| crystal | symmetry | functional | result |
|---|---|---|---|
| BaSrBiAt | R3m | r²SCAN+rVV10 | m_n* parallel to the (001) plane 0.38 m_0; electron effective mass along c 0.39 m_0 |
| Tl3Np2TiS6 | C2/m | r²SCAN | electron effective mass m_e* along the a direction 0.43 m_0; electron mass parallel to the b-axis 2.3 m_0; electron effective mass perpendicular to the ab plane 3.7 m_0 |
| KAg₂MnCl₈ | P1̄ | r²SCAN+U+rVV10 | effective mass m_n* for electrons 20° away from [11̄1̄] 0.50 m_0; effective mass m_n* for electrons 4° away from [111] 14 m_0 |
| Li₇FeO₅F | P1 | r²SCAN+U | effective mass of electrons at an angle of 4° to the crystallographic b axis 8.4 m_0; electron effective mass m* along a direction tilted 4° from the reciprocal axis a* 10 m_0 |
| CuCd₃Cl₈ | C2/m | r²SCAN+rVV10 | electron effective mass along c 5.4 m_0; electron mass parallel to the b-axis 5.6 m_0; m_e* (⊥ bc) 20 m_0 |
| RbAs₂Se₄ | P1̄ | r²SCAN+rVV10 | effective mass m_n* for electrons 10° away from [11̄1] 0.37 m_0; effective mass m_n* for electrons 15° away from [110] 0.71 m_0; effective mass m_n* for electrons 20° away from [11̄1̄] 2.0 m_0 |
| BaSr₃Ca₂Mo₂O₁₂ | R3m | r²SCAN | m_n* parallel to the (001) plane 1.0 m_0; electron effective mass along c 1.0 m_0 |
| ZnTaNbO₆ | P2₁2₁2 | r²SCAN | electron effective mass m_e* along the a direction 5.4 m_0; electron mass parallel to the b-axis 13 m_0; electron effective mass along c 36 m_0 |